First-principles data

According to r2SCAN, CaO [Fm-3m] (in shear on (110) along [1-10], other stresses relaxed) (remark: past the first instability in r2SCAN) has a length of the most stretched Ca–O bond at 14% shear strain of 2.611 angstrom, a length of the most stretched Ca–O bond at 17.5% shear strain of 2.678 angstrom, a length of the most stretched Ca–O bond at 21% shear strain of 2.747 angstrom, a length of the most stretched Ca–O bond at 24.5% shear strain of 2.819 angstrom, a length of the most stretched Ca–O bond at 28% shear strain of 2.893 angstrom and a length of the most stretched Ca–O bond at 31.5% shear strain of 2.968 angstrom.